Computed values

Q: What does r²SCAN give for an H2O impurity (one molecule, intact or as two OH) in underdense amorphous InGaZnO4 (5.53 g/cm³) (charge 0, as two hydroxyls, with O bonded to In at 2.11 Å, In at 2.16 Å, and O bonded to Ga at 1.89 Å, Zn at 2.02 Å) (remark: a learned potential made the glass)?
A: The highest harmonic LVM wavenumber of the defect in a rigid host is 3577 cm-1 and the avg. Bader charge per atom of that O is -1.27 e.

Q: What does r2SCAN+rVV10 with HSE06 band edges give for the point defect Cr_{In} in zinc-blende indium monoantimonide (optimal growth conditions for doping, Cr at -0.3 eV and In at -0.41 eV on a chemical-potential scale where the pure elements are 0) (remark: an unsure finite-size correction; a lower state may be missing; the defect may not keep this charge in a larger cell; not checked against measurements)?
A: The energy of formation for net charge +1 with the electron chemical potential at the VBM is 1.75 eV.